rev-vdW-DF2 predicts that substitutional Sn at a lattice site 2.3 Å below the stepped Mo(321) surface has a height of Sn above the clean surface's top atoms of -2.32 Å, a displacement of Sn from the lattice site of 0.03 Å, a distance from Sn to the nearest Mo of 2.77 Å, a Bader charge of Sn of -0.01 e and a largest displacement of a host atom of 0.30 Å.